Computed values

We ran GGA-PBEsol on orthorhombic Co3NiSi8 (Pmmm, No. 47) and found that its lattice constant a is 3.771 Å, its lattice constant b is 5.348 Å and its lattice constant c is 7.532 Å.